DFT results

O vacancy near the amorphous HfO2/amorphous InGaZn4O7 interface, 2.7 Å into the amorphous InGaZn4O7 from interface 1, at a site bonded to 1 Ga + 3 Zn / HSE06 (remark: one site in one model; a metastable level; the glass itself may hold the carrier; this method missed its lab check) / +1/0 trap level above the valence band edge of amorphous InGaZn4O7: 2.18 eV / separation between the amorphous InGaZn4O7 conduction-band edge and the +1/0 trap level, EC − Et: 0.30 eV / +1/0 trap level above the valence band edge of amorphous HfO2: 1.88 eV / separation between the amorphous HfO2 conduction-band edge and the +1/0 trap level, EC − Et: 3.68 eV
V_O–N complex near the a-Al2O3/a-InGaZn4O7 interface, 5.2 Å into the amorphous Al2O3 from interface 1 / r2SCAN (remark: one site in one model; the same calculation in HSE06 missed its lab check) / +1/-1 trap level above the valence band edge of amorphous InGaZn4O7: 1.16 eV